DFT results

* IrPtSi2 (space group Pmm2): DFT-PBEsol (remark: doubtful: it includes the strain energy of another functional's geometry) formation energy -0.61 eV per atom